Computed values

| Compound | Space group | System | Theory | Remark | Result |
|---|---|---|---|---|---|
| TiSi2 | Fddd | cleavage on the (100) plane, C54 structure, axes b < a < c, cut between atomic planes 0.62 Å apart, with Si outermost on both sides | PBEsol on rescaled r2SCAN geometries | not checked against measurements; may be of another magnetic state | ideal work of separation to form two surfaces relaxed with (1×1) periodicity 4.43 J m⁻²; rigid W_sep (both faces together, unrelaxed) 4.62 J m⁻²; ideal cleavage strength (rigid separation, estimated at the opening where the r2SCAN stress peaks) 28.8 GPa |
| cubic tantalum(III) nitride (TaN) | Fm-3m | mode I cleavage on (100), cut between atomic planes 2.20 Å apart, with Ta and N outermost on both sides | r2SCAN+rVV10 on r2SCAN geometries | not checked against measurements; in r2SCAN the structure is unstable, or nearly so, even before it's strained; may depend on the slab's thickness; r2SCAN probably overstates the clean faces' magnetism | ideal work of separation to form two surfaces relaxed with (1×1) periodicity 2.56 J m⁻² |
| Rh | Fm-3m | cleavage through a sheet of Li on Rh sites in the (111) plane, 4.0 Li per nm² or 1 per 4 primitive cells of the plane, neutral cell, cut between atomic planes 2.19 Å apart | r2SCAN+rVV10 on r2SCAN geometries | not checked against measurements | relaxed work of separation W_sep (both surfaces combined) 5.01 J m⁻² |
| cubic copper (Cu) | Fm-3m | decohesion at a (111) layer of sulfur atoms substituting for copper, 4.52 S per nm² or 1 per 4 primitive cells of the plane, neutral cell, cut between atomic planes 2.06 Å apart | PBEsol on rescaled r2SCAN geometries | not checked against measurements | relaxed work of separation W_sep (both surfaces combined) 2.32 J m⁻² |
| hexagonal cobalt metal (Co) | P63/mmc | decohesion at a (0001) layer of titanium atoms substituting for cobalt, 4.78 Ti per nm² or 1 per 4 primitive cells of the plane, neutral cell, cut between atomic planes 1.98 Å apart | DFT-PBEsol | not checked against measurements | relaxed work of separation W_sep (both surfaces combined) 4.96 J m⁻² |
| cubic cadmium(II) telluride (CdTe) | F-43m | mode I cleavage on (110), cut between atomic planes 2.32 Å apart, with Cd and Te outermost on both sides | PBEsol on rescaled r2SCAN geometries | not checked against measurements | ideal work of separation to form two surfaces relaxed with (1×1) periodicity 0.550 J m⁻²; rigid W_sep (both faces together, unrelaxed) 1.033 J m⁻²; ideal cleavage strength (rigid separation, estimated at the opening where the r2SCAN stress peaks) 7.05 GPa |
| cubic elemental iron (Fe) | Im-3m | mode I cleavage on (100), cut between atomic planes 1.39 Å apart | RPBE on rescaled PBEsol geometries | not checked against measurements | ideal work of separation to form two surfaces relaxed with (1×1) periodicity 4.39 J m⁻²; rigid W_sep (both faces together, unrelaxed) 4.42 J m⁻²; rigid-block cohesive strength estimated at the separation of maximum traction in PBEsol 30.3 GPa |
| cubic molybdenum (Mo) | Im-3m | brittle cleavage on a (100) plane containing an interstitial hydrogen layer, 10.07 H per nm² or 1 per primitive cell of the plane, neutral cell, cut between atomic planes 1.58 Å apart | DFT (r2SCAN) | not checked against measurements; may depend on the slab's thickness; r2SCAN probably overstates the clean faces' magnetism | relaxed work of separation W_sep (both surfaces combined) 4.98 J m⁻² |
| hexagonal elemental ruthenium (Ru) | P63/mmc | mode I cleavage on (10-10), cut between atomic planes 1.56 Å apart | DFT (r2SCAN) | not checked against measurements; r2SCAN probably overstates the clean faces' magnetism | ideal work of separation to form two surfaces relaxed with (1×1) periodicity 6.32 J m⁻²; rigid W_sep (both faces together, unrelaxed) 6.51 J m⁻²; peak tensile stress in unrelaxed cleavage 44.2 GPa; opening δ at σ_max 0.56 Å; rigid W_sep per broken bond 0.78 eV |
| cubic iron monoaluminide (FeAl) | Pm-3m | mode I cleavage on (100), cut between atomic planes 1.42 Å apart, with Fe outermost on one side and Al on the other, reconstructed in a cell of 2.84 × 5.68 Å | DFT (r2SCAN) | not checked against measurements; a lower, probably false magnetic state was set aside | relaxed cleavage energy (sum over both faces, most stable structure found in r2SCAN) 4.97 J m⁻² |
| C54 TiSi2(001) / about 5 Å of melt-quenched TiN / C54 TiSi2(001) junction | - | the lowest in energy of 3 small samples, listed from the bottom up, close-packed rows parallel, with a the shortest axis and c the longest | DFT (r2SCAN) | this method missed its lab check; a learned potential made the glass; the film has reacted with the leads; the parted faces rebuild; it has moments that may be an artifact | relaxed W_sep at the weakest rigid cut 3.09 J m⁻² |
| tetragonal titanium trialuminide (TiAl3) | I4/mmm | mode I cleavage on (001), D022 structure, cut between atomic planes 2.14 Å apart, with Al outermost on one side and Ti and Al on the other | PBEsol on rescaled r2SCAN geometries | not checked against measurements; may be of another magnetic state | ideal work of separation to form two surfaces relaxed with (1×1) periodicity 3.54 J m⁻²; rigid W_sep (both faces together, unrelaxed) 4.04 J m⁻²; ideal cleavage strength (rigid separation, estimated at the opening where the r2SCAN stress peaks) 23.5 GPa |
| cubic indium monophosphide (InP) | F-43m | mode I cleavage on (110), cut between atomic planes 2.09 Å apart, with In and P outermost on both sides | r2SCAN+rVV10 on r2SCAN geometries | not checked against measurements | ideal work of separation to form two surfaces relaxed with (1×1) periodicity 1.686 J m⁻²; rigid W_sep (both faces together, unrelaxed) 2.51 J m⁻²; ideal cleavage strength (rigid separation, estimated at the opening where the r2SCAN stress peaks) 15.1 GPa |
| cubic aluminium (Al) | Fm-3m | decohesion at a (111) layer of bismuth atoms substituting for aluminum, 3.63 Bi per nm² or 1 per 4 primitive cells of the plane, neutral cell, cut between atomic planes 2.30 Å apart | DFT (r2SCAN) | not checked against measurements; the guests' form in the crystal is probably only metastable | relaxed work of separation W_sep (both surfaces combined) 0.496 J m⁻² |
| tetragonal moly disilicide (MoSi2) | I4/mmm | mode I cleavage on (103), C11b structure, cut between atomic planes 2.00 Å apart, with Mo and Si outermost on both sides | PBEsol on rescaled r2SCAN geometries | not checked against measurements; may be of another magnetic state | ideal work of separation to form two surfaces relaxed with (1×1) periodicity 5.11 J m⁻²; rigid W_sep (both faces together, unrelaxed) 5.33 J m⁻²; ideal cleavage strength (rigid separation, estimated at the opening where the r2SCAN stress peaks) 44.2 GPa |
| hexagonal aluminium nitride (AlN) | P63mc | mode I cleavage on (10-10), wurtzite structure, cut between atomic planes 1.79 Å apart, with Al and N outermost on both sides | r2SCAN+rVV10 on r2SCAN geometries | not checked against measurements | ideal work of separation to form two surfaces relaxed with (1×1) periodicity 5.25 J m⁻²; rigid W_sep (both faces together, unrelaxed) 6.37 J m⁻²; ideal cleavage strength (rigid separation, estimated at the opening where the r2SCAN stress peaks) 45.4 GPa |
| monoclinic hafnium(IV) oxide (HfO2) | P21/c | mode I cleavage on (-111), baddeleyite structure, axes a < b < c, β = 100°, cut between atomic planes 0.67 Å apart, with O outermost on both sides | r2SCAN+rVV10 on r2SCAN geometries | not checked against measurements | ideal work of separation to form two surfaces relaxed with (1×1) periodicity 3.03 J m⁻²; rigid W_sep (both faces together, unrelaxed) 3.90 J m⁻²; ideal cleavage strength (rigid separation, estimated at the opening where the r2SCAN stress peaks) 30.2 GPa |
| cubic elemental silicon (Si) | Fd-3m | mode I cleavage on (311), cut between atomic planes 0.41 Å apart | PBEsol on rescaled r2SCAN geometries | not checked against measurements; may be of another magnetic state | ideal work of separation to form two surfaces relaxed with (1×1) periodicity 3.18 J m⁻²; rigid W_sep (both faces together, unrelaxed) 4.39 J m⁻²; ideal cleavage strength (rigid separation, estimated at the opening where the r2SCAN stress peaks) 27.6 GPa |
| cubic titanium(IV) carbide (TiC) | Fm-3m | mode I cleavage on (110), with a stepped cut in a cell of 4.33 × 6.12 Å | PBEsol on rescaled r2SCAN geometries | not checked against measurements | relaxed cleavage energy (sum over both faces, most stable structure found in r2SCAN) 6.00 J m⁻² |
| HfSi2 | Cmcm | cleavage on the (001) plane, C49 structure, axes c < a < b, cut between atomic planes 1.82 Å apart, with Hf and Si outermost on both sides | DFT (r2SCAN) | not checked against measurements | ideal work of separation to form two surfaces relaxed with (1×1) periodicity 3.03 J m⁻²; rigid W_sep (both faces together, unrelaxed) 3.46 J m⁻²; peak tensile stress in unrelaxed cleavage 31.4 GPa; opening δ at σ_max 0.52 Å; rigid W_sep per broken bond 0.64 eV |
| monoclinic gallium sesquioxide (Ga2O3) | C2/m | mode I cleavage on (001), β-gallia-type structure, axes b < c < a, β = 104°, cut between atomic planes 0.71 Å apart, with O outermost on both sides | r2SCAN+rVV10 on r2SCAN geometries | not checked against measurements; may depend on the slab's thickness | ideal work of separation to form two surfaces relaxed with (1×1) periodicity 3.17 J m⁻² |
| SrTiO3 | Pm-3m | cleavage on the (100) plane, cubic perovskite structure, cut between atomic planes 1.95 Å apart, with Sr and O outermost on one side and Ti and O on the other | HSE06 on r2SCAN geometries | not checked against measurements; in r2SCAN the structure is unstable, or nearly so, even before it's strained; may depend on the slab's thickness | ideal work of separation to form two surfaces relaxed with (1×1) periodicity 2.24 J m⁻² |
| TiO2 | P42/mnm | cleavage on the (110) plane, rutile-type structure, cut between atomic planes 0.71 Å apart, with O outermost on both sides | DFT (r2SCAN) | not checked against measurements; may depend on the slab's thickness | ideal work of separation to form two surfaces relaxed with (1×1) periodicity 1.572 J m⁻² |
| rhombohedral aluminum(III) oxide (Al2O3) | R-3c | mode I cleavage on (10-11), corundum-type structure, cut between atomic planes 0.44 Å apart, with O outermost on both sides | DFT (r2SCAN) | not checked against measurements | ideal work of separation to form two surfaces relaxed with (1×1) periodicity 4.91 J m⁻²; rigid W_sep (both faces together, unrelaxed) 7.50 J m⁻²; peak tensile stress in unrelaxed cleavage 53.9 GPa; opening δ at σ_max 0.51 Å; rigid W_sep per broken bond 1.69 eV |
| NbAl3 | I4/mmm | cleavage on the (110) plane, D022 structure, cut between atomic planes 1.35 Å apart, with Al outermost on one side and Nb and Al on the other | DFT (r2SCAN) | not checked against measurements; r2SCAN probably overstates the clean faces' magnetism | ideal work of separation to form two surfaces relaxed with (1×1) periodicity 3.95 J m⁻²; rigid W_sep (both faces together, unrelaxed) 4.54 J m⁻²; peak tensile stress in unrelaxed cleavage 32.1 GPa; opening δ at σ_max 0.65 Å; rigid W_sep per broken bond 0.55 eV |